* the reactant complex of the gas-phase ligand exchange NbBr5 + SiH(CH3)3 → NbHBr4 + SiBr(CH3)3, singlet: PW6B95-D3(BJ)//ωB97X-D3(BJ) (remark: not checked against measurements) H_rel (298 K, separated reactants as zero) -51.6 kJ/mol
* intermediate of the gas-phase oxidative addition Cu(hfac) + SiH2Cl2 → Cu(SiH2Cl)(hfac)Cl, singlet, with both the old and the new bonds; hfac: hexafluoroacetylacetonate: PBE0-D3(BJ)//ωB97X-D3(BJ) (remark: not checked against measurements) H_rel (298 K, separated reactants as zero) -71.6 kJ/mol
* the reactant complex of the gas-phase protolysis ScBr3 + (CH3)2NNH2 → Sc(CH3N(CH3)NH)Br2 + HBr, singlet: PBE0-D3(BJ)//ωB97X-D3(BJ) (remark: not checked against measurements) H_rel (298 K, separated reactants as zero) -184.5 kJ/mol
* reactant complex (RC) of the protolysis W(CH3O)Cl4(g) + CH3OH(g) → W(CH3O)2Cl3(g) + HCl(g), doublet spin state: ωB97M-V//ωB97X-D3(BJ) (remark: not checked against measurements; strong spin-orbit coupling is left out) H_rel (298 K, separated reactants as zero) -93.6 kJ/mol
* the product complex of the gas-phase ligand exchange PtF6 + BCl3 → PtClF5 + BCl2F, triplet: PW6B95-D3(BJ)//ωB97X-D3(BJ) (remark: not checked against measurements; strong spin-orbit coupling is left out) H_rel (298 K, separated reactants as zero) -239.2 kJ/mol
* exit-channel complex of the protolysis Hf(CH3O)3F(g) + HF(g) → Hf(CH3O)2F2(g) + CH3OH(g), total electron spin 0: ωB97M-V//ωB97X-D3(BJ) (remark: not checked against measurements) H_rel (298 K, separated reactants as zero) -111.8 kJ/mol
* the reactant complex of the gas-phase ligand exchange In(CH3)F2 + Al(CH3)3 → In(CH3)2F + Al(CH3)2F, singlet: ωB97M-V//ωB97X-D3(BJ) (remark: not checked against measurements) H_rel (298 K, separated reactants as zero) -29.3 kJ/mol
* pre-reaction complex of the gas-phase protolysis InF3 + CH3C(O)OH → In(CH3C(O)O)F2 + HF, total electron spin 0: PBE0-D3(BJ)//ωB97X-D3(BJ) (remark: not checked against measurements) H_rel (298 K, separated reactants as zero) -151.5 kJ/mol